DFT results

Calculations on wurtzite AlN in P63mc (+1% biaxial strain in the (10-10) plane, other dimensions held) with DFT (PBE) yield a lowest zone-centre optic mode frequency (negative when imaginary) of 235.4 cm⁻¹ and a ⟨ε∞⟩ of 4.586. In experiments on unstrained AlN (P63mc), the electronic permittivity is 4.6.

With GFN1-xTB (tight binding), we obtain for CV2 in P-3m1, No. 164 (+0.75% biaxial strain in the (0001) plane) a lowest zone-centre optic mode frequency (negative when imaginary) of 147.3 cm⁻¹.

With PET-OMat-S (machine-learned potential), we obtain for PtPdNi2 in P4mm a lowest zone-centre optic mode frequency (negative when imaginary) of 99.35 cm⁻¹.

With SevenNet-l3i5 (machine-learned potential), we obtain for TiMo3N4 in P2/m a lowest zone-centre optic mode frequency (negative when imaginary) of -108.0 cm⁻¹.

Calculations on Ba2ZrPbO6 in I4/m (+1.6% biaxial strain in the (001) plane) with DFT (PBEsol) yield a lowest zone-centre optic mode frequency (negative when imaginary) of -59.43 cm⁻¹, a ⟨ε∞⟩ of 5.336, a mean long-wavelength refractive index of 2.310 and a birefringence Δn (ne − no) of 0.028.

With PET-MAD-S 1.6 (machine-learned potential), we obtain for HfZrN2 in P-6m2 a lowest zone-centre optic mode frequency (negative when imaginary) of 154.3 cm⁻¹.

With DFT (PBE), we obtain for a nanosheet of tungsten disulfide a lowest zone-centre optic mode frequency (negative when imaginary) of 285.3 cm⁻¹.

Calculations on Cd3MgZn2O6 in P31m, No. 157 (+1% uniaxial strain along [11-20]) with MACE-MPA-0 (machine-learned potential) yield a lowest zone-centre optic mode frequency (negative when imaginary) of 71.67 cm⁻¹.

Calculations on ordered Mg0.25Cd0.25Zn0.5Se in Amm2, No. 38 with SevenNet-l3i5 (machine-learned potential) yield a lowest zone-centre optic mode frequency (negative when imaginary) of 22.31 cm⁻¹.

With PET-MAD-S 1.6 (machine-learned potential), we obtain for Ag5CuSn2 in Pmm2, No. 25 a lowest zone-centre optic mode frequency (negative when imaginary) of 47.13 cm⁻¹.

With MACE-MPA-0 (machine-learned potential), we obtain for Li2RhScO4 in P-3m1, No. 164 a lowest zone-centre optic mode frequency (negative when imaginary) of -111.0 cm⁻¹.

With SevenNet-0 (machine-learned potential), we obtain for Y2Ga2AlN5 in R3m, No. 160 a lowest zone-centre optic mode frequency (negative when imaginary) of -150.5 cm⁻¹.

With MACE-MPA-0 (machine-learned potential), we obtain for TiTaSi in Ima2, No. 46 a lowest zone-centre optic mode frequency (negative when imaginary) of 87.06 cm⁻¹.

Calculations on Sr3Mo2O9 in R-3c, No. 167 with PET-MAD-S 1.6 (machine-learned potential) yield a lowest zone-centre optic mode frequency (negative when imaginary) of -94.65 cm⁻¹.

With rev-vdW-DF2, we obtain for PbBrI in P3m1, No. 156 (+0.8% biaxial strain in the (0001) plane) a lowest zone-centre optic mode frequency (negative when imaginary) of 60.39 cm⁻¹.

With MACE-MPA-0 (machine-learned potential), we obtain for BaSr2Ru3O9 in P4/mmm, No. 123 a lowest zone-centre optic mode frequency (negative when imaginary) of 63.90 cm⁻¹.

Calculations on Zn3SSe2 in I-4m2, No. 119 (-2% uniaxial strain along [001]) with MACE-MPA-0 (machine-learned potential) yield a lowest zone-centre optic mode frequency (negative when imaginary) of 65.31 cm⁻¹.

Calculations on YSc2InN4 in I-4m2 (+2% biaxial strain in the (001) plane, other dimensions held) with DFT (PBE) yield a lowest zone-centre optic mode frequency (negative when imaginary) of 46.98 cm⁻¹.

With DFT (PBE), we obtain for In2GaAs2Sb in P-3m1, No. 164 (-0.8% biaxial strain in the (0001) plane) a lowest zone-centre optic mode frequency (negative when imaginary) of 52.47 cm⁻¹.

Calculations on wurtzite gallium nitride in P63mc, No. 186 (+2.4% uniaxial strain along [1-100], other dimensions held) with DFT (PBEsol) yield a lowest zone-centre optic mode frequency (negative when imaginary) of 138.1 cm⁻¹.

With PET-OMat-S (machine-learned potential), we obtain for Co5Pd in Amm2, No. 38 a lowest zone-centre optic mode frequency (negative when imaginary) of 80.74 cm⁻¹.

Calculations on Co2NiSi6 in I4/mmm, No. 139 (+2% uniaxial strain along [100]) with MACE-MPA-0 (machine-learned potential) yield a lowest zone-centre optic mode frequency (negative when imaginary) of 128.3 cm⁻¹.

Calculations on ordered Hg0.5Zn0.5Te in R3m, No. 160 with DFT-LDA yield a lowest zone-centre optic mode frequency (negative when imaginary) of 28.89 cm⁻¹.

Calculations on ordered Li3OCl0.5Br0.5 in P4/mmm, No. 123 (+2.4% uniaxial strain along [001]) with DFT (PBE) yield a lowest zone-centre optic mode frequency (negative when imaginary) of 105.1 cm⁻¹, a ⟨ε∞⟩ of 3.372, a mean long-wavelength refractive index of 1.836 and a birefringence Δn (ne − no) of 0.003.

Calculations on MgPbN2 in P3m1, No. 156 (at 12 GPa) with SevenNet-0+D3(BJ) (machine-learned potential) yield a lowest zone-centre optic mode frequency (negative when imaginary) of 72.28 cm⁻¹.

With DFT (PBEsol), we obtain for zirconium dialuminide in Fddd, No. 70 a lowest zone-centre optic mode frequency (negative when imaginary) of -79.88 cm⁻¹.

Calculations on ordered Ge0.75Sn0.25 in P-3m1, No. 164 (-0.8% biaxial strain in the (0001) plane) with GFN1-xTB (tight binding) yield a lowest zone-centre optic mode frequency (negative when imaginary) of 26.66 cm⁻¹.

Calculations on fluorite-type lutetium dihydride (-0.75% biaxial strain in the (110) plane) with PET-OMAD-S (machine-learned potential) yield a lowest zone-centre optic mode frequency (negative when imaginary) of 1005 cm⁻¹.

Calculations on In2AlAsSb2 in P3m1 (+2% biaxial strain in the (0001) plane) with r2SCAN meta-GGA yield a lowest zone-centre optic mode frequency (negative when imaginary) of 38.07 cm⁻¹.

Calculations on zinc-blende SiGe in F-43m (+2% uniaxial strain along [111]) with GFN1-xTB (tight binding) yield a lowest zone-centre optic mode frequency (negative when imaginary) of 317.0 cm⁻¹.

Calculations on ferroelectric lithium tantalate (+2.4% biaxial strain in the (0001) plane, other dimensions held) with DFT (PBE) yield a lowest zone-centre optic mode frequency (negative when imaginary) of 126.9 cm⁻¹, a ⟨ε∞⟩ of 5.005, a mean long-wavelength refractive index of 2.237 and a birefringence Δn (ne − no) of -0.013. When unstrained LiTaO3 (R3c) is measured, the electronic permittivity is 4.75 (single crystal, at 500 nm, along c, square of index near 500 nm, not long-wavelength limit), the refractive index is 2.175 (single crystal, at 589 nm) and the size of the birefringence is 0.002 (stoichiometric composition).

With MACE-MPA-0 (machine-learned potential), we obtain for PdNi in C2/m a lowest zone-centre optic mode frequency (negative when imaginary) of 63.64 cm⁻¹.